Calculated properties

Sr3AsBr3 [#221] by PET-OMat-S (machine-learned potential) => bulk modulus K 28 GPa
Al3BAs4 [P-43m] by PET-OMat-S (machine-learned potential) => bulk modulus K 76 GPa
HfZrTi2S8 [P2/m] by SevenNet-0+D3(BJ) (machine-learned potential) => bulk modulus K 48 GPa
Ni6TlAlN2 [#123] by PET-OMat-S (machine-learned potential) => bulk modulus K 174 GPa
L12-ordered Cu3Ag by PBEsol => bulk modulus K 151 GPa
CrFeAs [#129] by MACE-MPA-0 (machine-learned potential) => bulk modulus K 144 GPa
Sr2MgWO6 [#225] by PET-MAD-S 1.6 (machine-learned potential) => bulk modulus K 139 GPa
SrMgC2O6 [#26] by PBE => bulk modulus K 64 GPa